First-principles data

orthorhombic Ba2ZnSe3 [Pnma] / r2SCAN+rVV10 / rms displacement along one axis at 298 K (Ba): 0.105 Å / rms displacement along one axis at 298 K (Zn): 0.110 Å / rms displacement along one axis at 298 K (Se): 0.102 Å